## Heusler Ni2ZrIn [Fm-3m], r2SCAN structure
r²SCAN + spin-orbit coupling results
product of bulk resistivity and electron mean free path, ρ₀λ, for constant mean free path: 10.7 ×10⁻¹⁶ Ω m²

## bare TiN(100) slab, reaction [C2H3O2]* + MoF6 → F* + [C2H3O2]MoF5* at a full inhibitor layer of acetic acid (bound by AcOH → C2H3O2* + ½ H2; 5.6 per nm²), A = 1.78 nm² per cell
optB88-vdW//r²SCAN+rVV10 results
remark: not checked against measurements; from a constrained structure, not a true saddle
transition-state energy relative to the separated reactants: -0.81 eV

## isolated system of one neutral krypton atom and one neutral rubidium atom, state: lowest found, energy reference: free atoms
scalar-relativistic r²SCAN results
remark: not checked against measurements
interaction energy at a separation of 2.2 Å: 4.212 eV
interaction energy at a separation of 2.4 Å: 2.195 eV
interaction energy at a separation of 2.6 Å: 1.130 eV
interaction energy at a separation of 2.8 Å: 0.580 eV
interaction energy at a separation of 3 Å: 0.299 eV
interaction energy at a separation of 3.25 Å: 0.136 eV

## S_Nb in NbSi2(10-12) (Si-terminated, site depth 1.2 Å), S does not stay on-site when relaxed
RPBE on rescaled rev-vdW-DF2 geometries results
remark: the same calculation in rev-vdW-DF2 missed its lab check on pure metals; metastable, as the impurity lies lower away from the site
energy to replace one niobium atom with sulfur, using gaseous H2S minus H2 as the source and solid niobium as the sink: 1.94 eV
solute segregation energy (zero at the corresponding site 4.1 Å deep, negative where this site is more stable): -2.50 eV

## B2 YCd [Pm-3m]
RPBE results
unit-cell edge length a: 3.797 Å
measured: a = 3.719 Å (CsCl type, 298 K)

## the gas-phase ion-pair formation e⁻ + MoEtCl → MoEt⁺ (rearranged) + Cl⁻ + e⁻
ωB97M-V//ωB97X-D3(BJ) results
remark: not checked against measurements
thermodynamic threshold (T = 0 K): 7.40 eV

## α-aluminum(III) oxide [R-3c], Zn(i), q = +2, without phonon-carrier scattering, orientational average
PBEsol (partly with r²SCAN force constants) + T-matrix and Boltzmann transport results
remark: the same calculation in r2SCAN missed its lab check on dopants that give free carriers; the defect's scattering is probably a little low
lattice heat conductivity for 1 × 10¹⁷ defects per cubic centimetre at 300 K: 36.4 W/(m·K)
phonon thermal conductivity at 300 K and a defect density of 1 × 10¹⁸ cm⁻³: 36.3 W/(m·K)
κ_L at 300 K with 1 × 10¹⁹ defects/cm³: 35.0 W/(m·K)
lattice thermal conductivity at 300 K for a defect concentration of 1 × 10²⁰ cm⁻³: 27.1 W/(m·K)
phonon heat conductivity for 1 × 10²¹ defects per cubic centimeter at 300 K: 13.6 W/(m·K)

## fluorinated (10-10) facet of wurtzite-phase ZnO carrying 11.9 F per square nanometre, ligand transfer F* + Hhfac → hfac* + HF, which hands hfac to a top Zn atom (originally bonded to 4 F and 1 O), surface area of 1.34 nm² per cell
r²SCAN+rVV10 results
remark: the surface is metastable, as it has a lower form
O-Zn distance of the newly formed bond in the product: 2.08 Å

## amorphous SiCN:H with a hydrogen content of 21 at.% (simulation cell Si46N32C26H28), one CH4 molecule, at the diffusion bottleneck of one model cell, within a ring of 11 silicon, 5 carbon and 6 nitrogen atoms, centred 1.82 Å from the nearest atom of the undistorted glass, with a closest contact of 1.73 Å between H and H
transition-state theory on r²SCAN+rVV10 results
remark: not checked against measurements; the glass is a bond-switching model; for the intact gas, which may also react with the glass; uncertain by an order of magnitude or more; a real film may be far more permeable
log10 P at 25 °C for that cell (dilute-gas permeability P in mol/(m·s·Pa)): -33.6
log10 P at 200 °C for that cell (dilute-gas permeability P in mol/(m·s·Pa)): -26.8
log10 P at 400 °C for that cell (dilute-gas permeability P in mol/(m·s·Pa)): -23.3

## LuRu [Pm-3m], crystal structure from r2SCAN
r²SCAN + spin-orbit coupling results
v_F (Fermi-surface average): 7.51 ×10⁵ m/s

## clean (110) surface of RuAl, Cl atom (bonded to W, and to Ru of the surface; Cl-W 2.32 Å, Cl-surface Ru 2.41 Å) of intact adsorbed WOCl4, coverage 1.00 × 10¹⁴ cm⁻²
RPBE ΔSCF on r²SCAN+rVV10 geometries results
remark: not checked against measurements; at best metastable, as a reacted form is lower
Cl 2p3/2 CLS vs. W-bonded Cl in gas-phase WOCl4 (WF of the adsorbate-free surface added): -2.07 eV

## reaction HF* → F* + H* on Mo/Si-terminated tetragonal MoSi2(110)
harmonic transition-state theory on RPBE//rev-vdW-DF2 results
log10 k_fwd (s⁻¹) at 200 °C: 8.7
log10 k_fwd (s⁻¹) at 300 °C: 9.3
log10 k_fwd (s⁻¹) at 400 °C: 9.7
log₁₀(k_−1/s⁻¹), reverse step, per site with θ = 1 for each reacting adsorbate, T = 300 °C: 1.8
log10 of the reaction probability per incident gas molecule at 300 °C: -4.7

## gas-phase reaction Cu(OH) → Cu + OH
a collision-limit estimate on PBE0-D3(BJ) results
remark: not checked against measurements
upper-bound log10 k(p→∞) at 200 °C, with k in s⁻¹: -16.5
upper-bound log10 k(p→∞) at 300 °C, with k in s⁻¹: -10.9
upper-bound log10 k(p→∞) at 400 °C, with k in s⁻¹: -7.0

## MoOBr⁻ + O dissociation channel of electron attachment to an isolated MoO2Br molecule
r²SCAN-D4//ωB97X-D3(BJ) results
remark: not checked against measurements; a ground state's spin is unsure
thermodynamic threshold (T = 0 K): 5.17 eV

## amorphous-phase HfF4, reaction Hf* + F* + Zn(C2H5)2(g) → Hf(C2H5)* + ZnF(C2H5)(g) at a top Hf atom (originally bonded to 6 F), surface area of 1.39 nm² per cell
RPBE//r²SCAN+rVV10 results
remark: not checked against measurements; one site of one small amorphous model
reaction energy for uptake of the ligand: 1.08 eV

## W (110), bare, reaction SiMe2(NMe2)2 → SiMe2(NMe2)* + NMe2* (SiMe2(NMe2)2 = bis(dimethylamino)dimethylsilane), A = 1.13 nm² per cell
rev-vdW-DF2//r²SCAN+rVV10 results
remark: not checked against measurements
reaction energy with the products still adsorbed and the surface annealed, referenced to the separated reactants: -2.93 eV

## gas-phase reaction Nb(OiPr)5 + NH3 → Nb(NH2)(OiPr)4 + iPrOH
ωB97M-V//PBE0-D3(BJ) results
remark: not checked against measurements; the saddle lies below the separated products; the barrier from the reactants' complex may be much higher
ΔH^‡ at 298 K for one step, referenced to isolated reactants: 12.5 kJ mol⁻¹
activation Gibbs energy ΔG‡ at 298 K and 1 bar for a single step, with separated reactants as the zero of energy: 67 kJ mol⁻¹
activation Gibbs energy ΔG‡ at 500 K and 1 bar for a single step, with separated reactants as the zero of energy: 103 kJ mol⁻¹
activation Gibbs energy ΔG‡ at 700 K and 1 bar for a single step, with separated reactants as the zero of energy: 138 kJ mol⁻¹

## Ga2O3 (amorphous), O atom (neighbours Ga at 1.85 Å (which has 5 O), Ga at 1.87 Å (4 O), Ga at 1.92 Å (5 O)), pristine, quenched model 3, 1 eV broadening, energies calibrated against the measured ZnO peak
LAK with a full core hole on r²SCAN geometries results
remark: such values missed their lab check; a learned potential made the glass
onset energy of the oxygen K-edge NEXAFS spectrum at the 0.25 Mb level: 532.68 eV
center of mass of the O K-edge XAS spectrum between 528 and 548 eV: 538.96 eV
X-ray absorption peak energy E_p (O K edge, 1st of 4 peaks): 534.4 eV
O K-edge NEXAFS peak energy (2nd peak out of 4): 537.1 eV
energy position of peak 3 of 4 in the O K-edge absorption spectrum: 539.1 eV
position of the 4th of 4 absorption peaks at the O K edge: 541.4 eV

## bare monoclinic HfO2(001), O atom (bonded to C, and to Hf of the surface; accepting an H bond from O) of intact adsorbed acetylacetone (enol), coverage 0.95 per nm²
PBEsol ΔSCF on r²SCAN+rVV10 geometries results
remark: its lab check passed, but had no case like this; the surface is metastable, as it has a lower form; at best metastable, as a reacted form is lower; a bond of the surface opens
O 1s BE (vs. E_vac of the adsorbate-free surface, one-point calibration to experiment): 537.50 eV
O 1s core-level shift with respect to the substrate line: 1.32 eV

## titanium [P63/mmc], under (0001)[1-100] shear, all other stress components relaxed
r²SCAN results
remark: this method missed its lab check; in r2SCAN the structure is unstable, or nearly so, even before it's strained; sensitive to the electronic smearing; earlier instabilities weren't tested
ideal shear strength (first maximum of the true stress): 6.43 GPa
theoretical shear strength normalised by the shear modulus: 0.122

## bare rutile TiO2(110), surface Ti atom (bonded to 5 O, and to Cl of the adsorbate; 1.4 Å below the adsorbate-free surface's top heavy atom; one of 3 alike) beside the adsorbed product of the step HfCl4 → HfCl3* + Cl*, coverage 0.87 per nm²
PBEsol ΔSCF on r²SCAN+rVV10 geometries results
remark: its lab check passed, but had no case like this; the product may have lower forms; less sure, as electrons probably drifted into a level that the hole pulls down; less sure for a transition metal in a compound
Ti 2p3/2 core-level shift with respect to the substrate line: 0.11 eV

## O2 interstitial in amorphous InGaZnO4 with a low mass density of 4.75 g cm⁻³, cavity-adjacent position occupied in the 0 charge state by spin-triplet O2, both O atoms uncoordinated by metal, ε_F at the CBM, chemical potential taken from O2 gas
HSE results
remark: a learned potential made the glass; not checked against measurements, and a related check on crystals missed; without dispersion; one site in one model; includes a lasting rearrangement of the glass
E^f (q = -2): -0.40 eV

## isolated system of one neutral lithium atom and one neutral fluorine atom, state: lowest found, energy reference: free atoms
scalar-relativistic MP2 results
remark: not checked against measurements; less sure, as one determinant describes the pair poorly
interaction energy at a separation of 0.1 Å: 2223.5 eV
interaction energy at a separation of 0.125 Å: 1583.6 eV
interaction energy at a separation of 0.15 Å: 1173.3 eV

## gas-phase electron-impact dissociative ionization e + ZrH2Cl2 → ZrHCl2⁺ + H + 2e
CCSD(T)//ωB97X-D3(BJ) results
remark: not checked against measurements
thermodynamic threshold (T = 0 K): 10.66 eV